LDA+U predicts that ordered Hf0.5Ti0.5O2 [Pc, #7] (lattice parameters set to HfZrO4 values) (remark: doubtful) has an electron band mass of 1.95 m0.

DFT-PBEsol gives Hf2SnO6 [P-3m1, #164] an electron band mass of 0.59 m0.

DFT-PBEsol gives Al3AsP2 [P3m1, #156] an electron band mass of 0.32 m0.

RPBE gives Mg2TiSiO6 [R3] (-1% uniaxial strain along [1-100]) an electron band mass of 2.07 m0.

DFT (r2SCAN) gives rutile germanium dioxide (under biaxial strain of +2% in the (100) plane) an electron band mass of 0.24 m0.

DFT-PBEsol predicts that ZrOS [P213] (+2.25% biaxial strain in the (001) plane, other dimensions held) has an electron band mass of 1.00 m0.

DFT-PBE predicts that ordered Sc0.875Ga0.125N [C2/m, #12] (remark: doubtful: the gap is so narrow that the bands may be inverted) has an electron band mass of 0.27 m0.

DFT (r2SCAN) gives NaBiO2 [R-3m, #166] an electron band mass of 0.36 m0.

DFT-PBEsol gives cubic Y2O3 [Ia-3] (+2.4% biaxial strain in the (001) plane) an electron band mass of 0.50 m0.

DFT (r2SCAN) gives AsI3 [R-3] an electron band mass of 0.69 m0.

vdW-DF-C09 predicts that GaAlO3 [Cm, #8] (under biaxial strain of -0.8% in the (001) plane) has an electron band mass of 0.30 m0.

LDA (VWN) gives cesium lead iodide (CsPbI3) [Pm-3m, #221] (lattice parameters set to CsPbBr3 values) an electron band mass of 0.07 m0.